First-principles data

With r2SCAN+rVV10, we obtain for the reaction Si-H + H2S → Si-SH + H2 of one molecule with one Si-H bond in hydrogenated amorphous silicon carbonitride (SiCN:H) with 39% H (modelled as Si36N22C28H54) (at one 1.49 Å bond picked for a low transition state, with the attacked Si bonded to 1 H, 2 N and 1 C, and the leaving H to 1 Si, in the product) (remark: the glass is a bond-switching model) a Bader charge on the attacked Si atom of 2.87 e and a QTAIM charge of the molecule's S atom of -0.65 e.
With r2SCAN+rVV10, we obtain for the reaction Si-CH3 + H2 → Si-H + CH4 of one molecule with one Si-CH3 bond in organosilicate glass (SiCOH) with two methyl groups to three Si (modelled as Si27C18O45H54) (at one 1.83 Å bond picked as typical, with the attacked Si bonded to 3 O and 1 C, and the leaving C to 3 H and 1 Si at angles of 109°, 110° and 113° to the bond, in the product) (remark: the glass is a bond-switching model) a Bader charge on the attacked Si atom of 3.12 e and a net atomic charge of the molecule's attacking H from Bader analysis of -0.66 e.
Calculations on the reaction Si-OH + HCl → Si-Cl + H2O of one molecule with one Si-OH bond in SiO2 glass with six Si atoms per OH group (represented by Si36O75H6) (at one 1.62 Å bond picked for a low transition state, with the attacked Si bonded to 4 O, and the leaving O to 1 H and 1 Si at an angle of 118° to the bond, with the molecule beside it, before it reacts) with r2SCAN+rVV10 (remark: the glass is a bond-switching model) yield a Bader charge on the attacked Si atom of 3.25 e, a Bader effective charge of the departing O atom of -1.47 e, a QTAIM charge of the molecule's Cl atom of -0.38 e and a Bader charge on the transferred H atom of 0.37 e.
Calculations on the reaction Si-H + H2S → Si-SH + H2 of one molecule with one Si-H bond in amorphous SiN:H network in which H makes up 20% of the atoms (Si44N62H26 cell) (at one 1.47 Å bond picked for a low transition state, with the attacked Si bonded to 1 H and 3 N, and the leaving H to 1 Si, with the molecule beside it, before it reacts) with r2SCAN+rVV10 (remark: the glass is a bond-switching model) yield a Bader charge on the attacked Si atom of 2.96 e, a Bader effective charge of the departing H atom of -0.66 e, a QTAIM charge of the molecule's S atom of -0.06 e and a Bader charge on the transferred H atom of 0.00 e.
With r2SCAN+rVV10, we obtain for the reaction Si-O + H2S → Si-SH + H-O of one molecule with one Si-O bond in amorphous SiO2 (at one 1.62 Å bond picked as typical, with the attacked Si bonded to 4 O, and the leaving O to 2 Si at an angle of 142° to the bond, before the molecule comes) (remark: a learned potential made the glass) a Bader charge on the attacked Si atom of 3.25 e and a Bader effective charge of the departing O atom of -1.64 e.
With r2SCAN+rVV10, we obtain for the reaction Si-H + HF → Si-F + H2 of one molecule with one Si-H bond in amorphous SiC:H with a hydrogen content of 42 at.% (simulation cell Si40C44H60) (at one 1.51 Å bond picked as typical, with the attacked Si bonded to 1 H and 3 C, and the leaving H to 1 Si, with the molecule beside it, before it reacts) (remark: the glass is a bond-switching model) a Bader charge on the attacked Si atom of 2.76 e, a Bader effective charge of the departing H atom of -0.67 e, a QTAIM charge of the molecule's F atom of -0.78 e and a Bader charge on the transferred H atom of 0.71 e.
With r2SCAN+rVV10, we obtain for the reaction Si-N + HF → Si-F + H-N of one molecule with one Si-N bond in amorphous SiOCN with 11 at.% H (Si40O40N18C10H14 model) (at one 1.73 Å bond picked for a low transition state, with the attacked Si bonded to 2 O, 1 N and 1 C, and the leaving N to 3 Si at angles of 107° and 135° to the bond, in the product) (remark: the glass is a bond-switching model; the attacked bond doesn't fully break) a Bader charge on the attacked Si atom of 3.12 e, a Bader effective charge of the departing N atom of -2.00 e, a QTAIM charge of the molecule's F atom of -0.86 e and a Bader charge on the transferred H atom of 0.46 e.